SSe3SnTi, As_S in a sheet, 1 in 6 | MACE-MPA-0 (machine-learned potential) | energy of substitution 0.86 eV